DFT results

Sn3CdS4 in P-43m; r²SCAN+rVV10; threshold energy for strong absorption (10 per micrometer) 1.633 eV; reflectance at 589 nm 29.60 %; refractive index at 589 nm 3.021; 589 nm extinction coefficient 0.998; refractive index at 193 nm 1.331; 193 nm extinction coefficient 2.252